Na<sub>2</sub>S<sub>2</sub>O<sub>7</sub> (space group P-1) | r²SCAN | bulk modulus: 32 GPa
Ba<sub>2</sub>TeSe (space group P4/mmm) | r2SCAN+rVV10 | bulk modulus: 36 GPa